1. TaPO₅ in P4/nmm: MACE-MPA-0 (machine-learned potential) formation energy from the elements -2.76 eV per atom
2. Ni₆Cd₂HgPb₃ in P6̄m2: r²SCAN (remark: doubtful: it includes the strain energy of another functional's geometry) formation energy from the elements 0.05 eV per atom
3. Al₂In₄N₃P₃ in Cm: PET-OMat-S (machine-learned potential) formation energy from the elements -0.21 eV per atom
4. WGeSn in C2/m: GGA-PBEsol formation energy from the elements 0.19 eV per atom
5. Fe₂SbAsS₂ in P1̄: PET-OMat-S (machine-learned potential) formation energy from the elements -0.39 eV per atom
6. ordered Al₀.₇₅In₀.₂₅Sb in P4̄3m: MS2 formation energy from the elements -0.18 eV per atom
7. Hf4ZrNbC2N4 in Amm2: GGA-PBEsol formation energy from the elements -1.58 eV per atom
8. Cs2AgSbCl6 double perovskite in Fm-3m: PBEsol+D3 formation energy from the elements -1.70 eV per atom
9. ordered Mg₀.₅Zn₀.₅Br₂ in P2/m, nanosheet, layer number N = 1: PBE+D3(BJ) formation energy from the elements -1.33 eV per atom
10. 4H-SnS2 in P63mc: SCAN (remark: doubtful: it includes the strain energy of another functional's geometry) formation energy from the elements -0.47 eV per atom [experiment: SnS2 (P-3m1): formation enthalpy -0.5303 eV/atom (298 K)]
11. Cs₂Au₂I₅Cl in I4mm: r²SCAN (remark: doubtful: it includes the strain energy of another functional's geometry) formation energy from the elements -1.02 eV per atom
12. orthorhombic NiGe in Pnma: vdW-DF-cx formation energy from the elements -0.28 eV per atom